Calculated properties

formula & system & functional & remark & in-plane film stress, averaged over the two in-plane directions (tensile > 0) [GPa] \\
\hline
t-ZrO2:La (P42/nmc) with 12.5% La on the cation sublattice and 3.12% charge-compensating V_O on the O sublattice & Zr28La4O62 SQS supercell, one configuration, matched to the polar phase's (001) plane at +2% biaxial strain, own lowest-energy orientation & r2SCAN+rVV10 & the tetragonal cell is distorted, and is tetragonal only on average & 6.3 \\
Ba-doped monoclinic Hf0.5Zr0.5O2 (P21/c) with Ba on 3.12% of cation sites and charge-compensating vacancies on 1.56% of O sites & Zr16Hf15BaO63 SQS supercell, one configuration, matched to the polar phase's (001) plane at +3% biaxial strain, own lowest-energy orientation & r2SCAN+rVV10 & - & 3.1 \\
t-Hf0.5Zr0.5O2:Be (P42/nmc) with 3.12% Be on the cation sublattice and 1.56% charge-compensating V_O on the O sublattice & Zr16Hf15BeO63 SQS supercell, one configuration, matched to the polar phase's (001) plane at -2% biaxial strain, own lowest-energy orientation & r2SCAN+rVV10 & - & -8.1 \\
t-HfO2:Gd (P42/nmc) with 12.5% Gd on the cation sublattice and 3.12% charge-compensating V_O on the O sublattice & Hf28Gd4O62 SQS supercell, one configuration, matched to the polar phase's (001) plane at -2% biaxial strain, own lowest-energy orientation & r2SCAN+rVV10 & the tetragonal cell is distorted, and is tetragonal only on average & -6.2 \\